Computed values

1. WTe2, sheet: DFT (PBE) electron affinity 3.62 eV
2. Sn2Ge2Se5S3, sheet, +2.4% biaxial strain in its plane: DFT-LDA (remark: doubtful) electron affinity 6.01 eV